Q: What does r2SCAN+rVV10//rev-vdW-DF2 give for Al(CH₃)₃ adsorbed on Al/Cu-terminated η2-CuAl (001) (b < c < a axis convention) (remark: the same calculation in rev-vdW-DF2 missed its lab check on binding energies)?
A: The harmonic free energy of adsorption at 10 Pa (200 °C) is -0.10 eV, the harmonic free energy of adsorption at 10 Pa (300 °C) is 0.19 eV and the harmonic free energy of adsorption at 10 Pa (400 °C) is 0.47 eV.

Task: estimate the RPBE//rev-vdW-DF2 result for Al(N(CH₃)₂)2F* on Al-terminated Ni₂Al₃(101̄1) (remark: the same calculation in rev-vdW-DF2 missed its lab check on binding energies).
Answer: harmonic free energy of adsorption at 10 Pa (200 °C) -0.34 eV, harmonic free energy of adsorption at 10 Pa (300 °C) -0.01 eV and harmonic free energy of adsorption at 10 Pa (400 °C) 0.30 eV

Q: What does rev-vdW-DF2 give for AlClI₂ adsorbed on Al-terminated D023-ZrAl₃(110) (remark: this method missed its lab check on binding energies; some starts fell apart, so it may be short-lived)?
A: The harmonic free energy of adsorption at 10 Pa (200 °C) is -1.16 eV, the harmonic free energy of adsorption at 10 Pa (300 °C) is -0.89 eV and the harmonic free energy of adsorption at 10 Pa (400 °C) is -0.62 eV.

Q: What does rev-vdW-DF2 give for C₂H₆ on Al-terminated NiAl(100) (remark: this method missed its lab check on binding energies)?
A: The harmonic free energy of adsorption at 10 Pa (200 °C) is 0.72 eV, the harmonic free energy of adsorption at 10 Pa (300 °C) is 0.90 eV and the harmonic free energy of adsorption at 10 Pa (400 °C) is 1.07 eV.